DFT results

HISS gives UPt4B in P6/mmm (+1.5% biaxial strain in the (11-20) plane, other dimensions held) (remark: doubtful: the cells may be in different spin or electronic states, so their differences needn't come from the stated change) a near-Fermi-level density of states (DOS, window half-width ≈ 0.4 eV) of 0.280 states/eV per atom, a degree of spin polarisation around E$_{F}$ of 3.59 % and a largest local magnetic moment (spin contribution) of 2.053 Bohr magnetons. PET-OMat-S (machine-learned potential) gives Fe$_{2}$Ir$_{4}$Cu$_{3}$ in C2/m, #12 a G$_{VRH}$ of 93.46 GPa, a Young's modulus (Voigt–Reuss–Hill average) of 223.7 GPa, a ν (Hill average) of 0.197, a longitudinal sound velocity v$_{l}$ (polycrystalline) of 4.046 km/s, a S-wave velocity of the polycrystalline material of 2.487 km/s and an elastic Debye temperature θ$_{D}$ of 346.8 K. DFT-HSE06 predicts that SrSn$_{2}$Se$_{3}$ in Immm, #71 has a theoretical band-gap energy of 1.00 eV. DFT-PBEsol gives NiGaO3 in P63/mmc a near-Fermi-level density of states (DOS, window half-width ≈ 0.2 eV) of 0.256 states/eV per atom, a degree of spin polarisation around E$_{F}$ of 98.53 % and a largest local magnetic moment (spin contribution) of 0.744 Bohr magnetons. DFT-HSE06 predicts that TiMoCu4Ag2 in P-4m2 has a volume of 15.3 A^3/atom. WC gives CuPt4Ni3 in I4/mmm a near-Fermi-level density of states (DOS, window half-width ≈ 0.2 eV) of 1.317 states/eV per atom, a degree of spin polarisation around E$_{F}$ of -30.81 % and a largest local magnetic moment (spin contribution) of 0.743 Bohr magnetons. DFT-r2SCAN predicts that Nb$_{2}$MoRu$_{4}$Ag in P4/mmm, #123 (-2% (001) biaxial strain) has a volume of 15.3 A^3/atom. HSE06+D3 gives C6H10Cl4N4Pt in P-1 (at 6 GPa) a d$_{max}$ from Pt to its first coordination shell of 2.276 angstrom and a relative volume change of -21.43 %.